Computed values

Calculations on triclinic NbP2Se6 (P1) with r2SCAN+rVV10 shifted to the HSE06 gap yield a long-wavelength index of refraction of 3.10, an electronic part of the relative permittivity (εel) of 9.60, an optical constant n at 589 nm of 3.66, an optical anisotropy Δn in the long-wavelength limit of 0.433, a refractive-index anisotropy at 589 nm of 0.527 and a direct-transition absorption onset at α = 1 × 10⁴ cm⁻¹ of 1.18 eV.
With r²SCAN, we obtain for NiPt3Ge4 (Pm) a per-atom electron population of the occupied Ge(4p) states of 2.7 and an occupied Ge 4p band centre relative to EF of -4.57 eV.
With r²SCAN, we obtain for tetragonal ZrNiIrGa (I-4m2) a shortest Ni–Ga distance of 2.73 Å, a shortest Zr–Ir distance of 2.73 Å and a shortest Zr–Ni distance of 2.73 Å.
With r²SCAN, we obtain for tetragonal V5WRu4 (P4/mmm) a ħω_p (intraband, unscreened) of 4.82 eV, a lowest unscreened intraband plasma energy over electric-field directions of 4.17 eV, a lowest bulk plasmon energy of 11.27 eV, a solar absorptance of an opaque sample of 36 %, a visible light transmittance of a 10 nm film of 12 % and a hyperbolic bandwidth of 0.00 eV.